## HfF₄(100) slab with one more HfF₄ unit, ligand transfer F* + SiCl2(CH3)2 → Cl* + SiFCl(CH3)2, which hands Cl to the added Hf atom (originally bonded to 6 F), 1.52 nm^2 surface supercell
transition-state theory on ωB97M-V//r²SCAN+rVV10 results
remark: r2SCAN+rVV10 missed its lab check on barriers
log10(rate/s⁻¹) per free site, from the gas at 1 Torr and 150 °C: -0.7
log10(rate/s⁻¹) per free site, from the gas at 1 Torr and 250 °C: -0.6
log10(rate/s⁻¹) per free site, from the gas at 1 Torr and 350 °C: -0.5
log10 of the rate coefficient in s⁻¹ for crossing the activation barrier from the adsorbed state, 150 °C: 4.4
log10 of the rate coefficient in s⁻¹ for crossing the activation barrier from the adsorbed state, 250 °C: 5.8
log10 of the rate coefficient in s⁻¹ for crossing the activation barrier from the adsorbed state, 350 °C: 6.8

## Ge-F bond breaking in Ge(OH)₃-F (etchant: H₃PO₄, solvent: water), extra explicit waters: 3, etchant: 1 M, mechanism: associative
r²SCAN-D4/SMD//B3LYP-D4 results
remark: this method missed its lab check
reactant-complex free energy at 25 °C, referenced to the free reactants: 5.9 kJ/mol
Gibbs free energy of the first transition state (Ge-O bond formation and 2 H transfers) relative to the separated reactants at 25 °C: 20.0 kJ/mol
Gibbs free energy change for forming the intermediate adduct from the separated reactants at 25 °C: -12.4 kJ/mol
Gibbs free energy ΔG at 25 °C of the second transition state, in which the Ge–F bond breaks and H is transferred, referenced to infinitely separated reactants: 25.6 kJ/mol
free energy of the product complex with respect to the isolated reactants at 25 °C: 15.6 kJ/mol

## the gas-phase protolysis WO2Cl2 + HI → WO2ClI + HCl
transition-state theory with Eckart tunneling on r²SCAN-D4//ωB97X-D3(BJ) results
remark: the same calculation in ωB97M-V missed its lab check on rates
log₁₀ of the rate coefficient in cm³ molecule⁻¹ s⁻¹ at 100 °C in the high-pressure limit: -20.5
log₁₀ of the rate coefficient in cm³ molecule⁻¹ s⁻¹ at 200 °C in the high-pressure limit: -19.0
log₁₀ of the rate coefficient in cm³ molecule⁻¹ s⁻¹ at 300 °C in the high-pressure limit: -18.0
log₁₀ of the rate coefficient in cm³ molecule⁻¹ s⁻¹ at 400 °C in the high-pressure limit: -17.2

## initially bare Si(100), with buckled dimers (p(2×2)), after adsorbing 6.8 HF per nm², removal of one surface atom as SiF3(g), 1.18 nm² cell
rev-vdW-DF2//r²SCAN+rVV10 results
remark: not checked against measurements; a rebuilt layer, which a real surface needn't reach; an upper bound
lowest removal energy found among the sites, with any ligands supplied by the surface: 3.17 eV

## a free-standing (111) film of 3 cation layers cut from monoclinic (P21/c) HfO2, bare
r²SCAN+rVV10 results
remark: not checked against measurements
mean bond length in cation plane 1 from each surface, averaged over both sides: 2.099 Å
mean bond length in cation plane 2 from each surface, averaged over both sides: 2.119 Å

## CoSi₂ (cobalt disilicide) (space group Fm3̄m), Niᵢ defect
r²SCAN results
remark: not checked against measurements; it pushes an atom of Co off its site
impurity formation energy of Ni with μ_Ni = E_bulk(Ni): -0.85 eV

## adsorbed tungsten cluster of 3 atoms on single-layer MoSe₂, lowest in energy among the flat-lying isomers
r²SCAN+rVV10 results
remark: the flat form isn't level
minimum W–W distance within the cluster: 2.20 Å
distance to the nearest surface Se atom: 2.47 Å
net atomic charge summed over the cluster, Bader method: 1.03 e
cluster net spin magnetic moment from Hirshfeld analysis: 0.1 μ_B
adhesion energy relative to the free cluster frozen in its supported geometry (positive = bound): 3.32 eV

## the gas-phase reaction PhEt → cyclo[C(CH2)CHCHCHCHCH] + CH3, PhEt: ethylbenzene
a collision-limit estimate on r²SCAN-D4//PBE0-D3(BJ) with Lindemann falloff results
remark: not checked against measurements
log10 of an upper bound on the rate constant in s⁻¹ at 300 °C, in 100 Pa of N₂: -7.6

## reaction Ti(N(CH3)2)2Cl2* + H* → Ti(N(CH3)2)2Cl* + HCl* on Al-terminated γ-TiAl(110)
optB88-vdW//rev-vdW-DF2 results
remark: this method puts whole depositions too far uphill
reaction energy for separately adsorbed reactants and products: 1.94 eV

## h-BN (space group P63/mmc), Bi on B's site, in the growth that favours it most, with chemical potentials relative to the elements of 0 eV for Bi and -1.77 eV for B
r²SCAN+rVV10 with HSE06 band edges results
remark: not converged with the cell's size; the defect may not keep this charge in a larger cell; an unsure finite-size correction; not checked against measurements
formation energy (charge +2, Fermi level at VBM): 6.18 eV

## B-niobia (space group C2/c), Tiᵢ defect
r²SCAN results
Q_Bader(Ti), q = +4: 2.32 e

## amorphous Al2O3 with 7.2 OH per nm², full inhibitor layer of octylphosphonic acid (bound by OctPO3H2 → OctPO3H2*), 1.11 nm² cell, 4.5 molecules per nm²
r²SCAN+rVV10 results
remark: one patch of a glass that a learned potential made; some protons have moved; the slab has a lower form
maximum opening diameter after the weakest-bound molecule is lost: 1.6 Å
A_vdW/A_surface, with A_vdW the area covered by the molecules' van der Waals spheres: 0.99
diameter of the widest gap between adsorbed molecules: 0.8 Å
average layer height above the surface, taken at the molecules' uppermost atoms: 12.2 Å

## amorphous TaN with one Ta atom replaced by Hf, arithmetic mean over sites
r²SCAN results
remark: a learned potential made the glass
Q_B(Hf): 1.92 e
Hf Bader volume: 11.6 Å³
μ(Hf): 0.0 μ_B
nearest-neighbour distance from Hf: 2.09 Å

## amorphous Ta₂O₅ with 4.7 OH per 100 Å² of surface, reaction [C2H3O2]H* + HfCl4 → [C2H3O2]HfCl3* + HCl at a full inhibitor layer of acetic acid (bound by AcOH + OH* → C2H3O2* + H2O; 3.9 per nm²), simulation cell cross-section 1.27 nm²
HSE06-D3(BJ)//r²SCAN+rVV10 results
remark: not checked against measurements; one patch of a glass that a learned potential made; the slab has a lower form
reaction energy with the products still adsorbed, referenced to the separated reactants: -0.86 eV
ΔE_rxn (separated reactants → separated products): -0.58 eV

## amorphous Si₃N₄ with 4.3×10¹⁴ cm⁻² NH₂ and 4.3×10¹⁴ cm⁻² NH, reaction N-H* + HfCp2Me2 → N-Hf(C5H5)2Me* + CH4 (HfCp2Me2 = bis(cyclopentadienyl)dimethylhafnium) at a full inhibitor layer of acetic acid (bound by AcOH + NH2* → C2H3O2* + NH3; 4.3 per nm²), less one molecule per cell,, 1.16 nm² periodic slab, gas held at 10 Pa
transition-state theory on r²SCAN+rVV10 results
remark: not checked against measurements; its edge-sharing tetrahedra may be unusually reactive; one patch of a glass that a learned potential made; the slab has a lower form; with estimated vibrations
Arrhenius parameter E_a for the rate constant from the adsorbed state at 250 °C: 1.55 eV
log10 of the frequency factor for reaction of the adsorbed molecule in s⁻¹ at 250 °C: 10.6
log10(k/s⁻¹) from the adsorbed state at 250 °C: -4.4
log10 of the rate constant of the reverse reaction in s⁻¹ at 250 °C: -9.8
log10 γ (γ = reaction probability per collision) at 250 °C: -14.2

## electron-impact ion-pair formation from gas-phase WCl₅(OH) yielding WCl₅⁺ and OH⁻
ωB97M-V//ωB97X-D3(BJ) results
remark: not checked against measurements
thermochemical reaction threshold ΔE(0 K): 9.81 eV

## rutile TiO₂ with 1 Ti replaced by Ge in a supercell of 8 formula units, pseudomorphic (110) layer on IrO₂, Cm symmetry
r²SCAN+rVV10 results
remark: not checked against measurements; for one orientation of the dopants
oxygen character of the valence-band-edge states: 1
normalized projection of the CBM onto Ti atoms: 0.84
normalized projection of the CBM onto O atoms: 0.09
normalized projection of the CBM onto Ge atoms: 0.07

## low-density a-InGaZnO₄ model with ρ = 4.75 g·cm⁻³, In atom (bonded to 4 O and 1 H; to 4 O without the defect; 2.12 Å from the defect) at interstitial H (charge -1; as H on metal; nearest metals Zn at 1.7 Å, In at 2.1 Å, Zn at 2.9 Å, In at 2.9 Å and Ga at 3.3 Å)
r²SCAN results
remark: not checked against measurements; a learned potential made the glass; usually not the lowest form at this charge; without the cell's charged background, about 0.2 eV higher per unit of positive charge; with the core hole its sign may differ
In 1s binding energy shift without final-state effects, relative to the In average in the defect-free film: 0.14 eV
change in the atom's initial-state In 1s binding energy on introducing the defect: -0.30 eV

## gas-phase reaction GeBr4 + NH3 → GeBr3(NH2) + HBr
transition-state theory on ωB97M(2)//PBE0-D3(BJ) results
remark: not checked against measurements; the barrier from the reactants' complex may be much higher
common logarithm of the pseudo-unimolecular rate constant in s⁻¹ at 200 °C with the co-reactant at 100 Pa: -5.0
common logarithm of the pseudo-unimolecular rate constant in s⁻¹ at 300 °C with the co-reactant at 100 Pa: -3.7
common logarithm of the pseudo-unimolecular rate constant in s⁻¹ at 400 °C with the co-reactant at 100 Pa: -2.7

## GaN(0001) (0.75 ML NH₂ + 0.25 ML NH₃, occupying all Ga top sites), 1.05 nm^2 surface supercell
HSE06//r²SCAN+rVV10 results
remark: the polar slab has an unscreened field
VBM of the upper half of the slab vs. vacuum: -5.84 eV
conduction band minimum of the slab's upper half relative to vacuum: -1.61 eV

## the reaction Mo(CO)4* → Mo(CO)3* + CO* on Mo/N-terminated β-Mo2N(001)
r²SCAN+rVV10//rev-vdW-DF2 results
remark: this method puts whole depositions too far uphill; a bond is so stretched that an adsorbate may be little more than its pieces; a ligand is bound by another atom than usual
reaction energy for separately adsorbed reactants and products: -0.19 eV

## TaH₂ (tantalum dihydride) (space group Fm3̄m), r2SCAN-optimized geometry
HSE results
average carrier speed at the Fermi level: 7.18 ×10⁵ m/s

## gas-phase reaction Hf(SiMe3)Cl3 → HfCl3 + SiMe3
CCSD(T)//PBE0-D3(BJ) results
remark: not checked against measurements
bond dissociation enthalpy, ΔH_298: 257.9 kJ/mol

## reaction CN* → C* + N* on Si/Ti-terminated C54-TiSi2(131) (axes a < b < c)
harmonic transition-state theory on optB88-vdW//rev-vdW-DF2 results
remark: the same calculation in rev-vdW-DF2 missed its lab check on barriers; the surface itself rearranges
log10 of the reverse rate coefficient in s⁻¹ per surface site at 300 °C, for unit coverages of the reacting species: -4.8

## amorphous Ga-Zn mixed oxide with a molar Ga-to-Zn ratio of 2:1, Ga atom (bonded to 4 O; 3.94 Å from the defect) at interstitial H (charge -1; as a hydroxyl; nearest metals Ga at 2.5 Å, Ga at 2.5 Å, Zn at 2.6 Å, Zn at 2.7 Å and Ga at 3.1 Å)
r²SCAN results
remark: not checked against measurements; a learned potential made the glass; metals trap two of the electrons, and in HSE06 such forms are almost never as stable as charge +1; includes a lasting rearrangement of the glass; without the cell's charged background, about 0.2 eV higher per unit of positive charge; with the core hole its sign may differ
Ga 1s binding energy shift without final-state effects, relative to the Ga average in the defect-free film: -0.24 eV
change in the atom's initial-state Ga 1s binding energy on introducing the defect: -0.09 eV

## surface reaction H₂(ad) → 2 H(ad) on Rh(111) with coadsorbed cyclopentadienyl at 2.5 nm⁻², cell cross-section 1.57 nm^2
RPBE//rev-vdW-DF2 results
remark: the clean surface's cell may differ in width; the top lies below the separated reactants or products
change in apparent activation energy relative to the clean surface, both measured from the gas phase: 0.26 eV

## EI fragmentation of gaseous Pd(OH) to Pd⁺ (Pd(OH) + e⁻ → Pd⁺ + OH + 2e⁻)
ωB97M-V//ωB97X-D3(BJ) results
remark: not checked against measurements
thermochemical reaction threshold ΔE(0 K): 10.46 eV

## CO₂ adsorbed on the (100) facet of RuAl with Al as the terminating layer
detailed balance with unit sticking on RPBE//rev-vdW-DF2 results
remark: the same calculation in rev-vdW-DF2 missed its lab check on binding energies
log10 of the rate constant for desorption in s⁻¹ at 200 °C: 7.5
log10 of the rate constant for desorption in s⁻¹ at 300 °C: 9.1
log10 of the rate constant for desorption in s⁻¹ at 400 °C: 10.2

## Ga–Re pair (neutral atoms, isolated), head-on approach along the lowest potential curve found, at the stated c.m. energy
scalar-relativistic LDA results
remark: not checked against measurements
r_min at 300 eV: 0.881 Å
r_min at 1000 eV: 0.660 Å
r_min at 3000 eV: 0.4867 Å

## Ta on Zr's site beside an adatom of H in free-standing monolayer 1T-ZrS2
rev-vdW-DF2 results
remark: not checked against measurements
formation energy when neutral (from bcc Ta, H2 gas and hcp Zr): 2.68 eV

## layered hexagonal (held flat) ZnO with Be on 33.3% of the cation sites, stress-free, one quasi-random Zn32Be16O48 cell
r²SCAN+rVV10 results
remark: not checked against measurements
lattice parameter a: 3.148 Å
lattice parameter c: 4.685 Å

## Pt at the Cu(111)/bcc Ta(110) coincidence interface, substituting on the most open Cu site, one solute atom per 0.78 nm², matched at 14:10 surface cells, rotated by 10.2°, Ta strained by 3.1% and -2.7%
r²SCAN results
remark: not checked against measurements; an idealized interface, with no sites tried inside the Ta
segregation energy from substitutional solution in bulk copper (negative when the solute is bound): -0.73 eV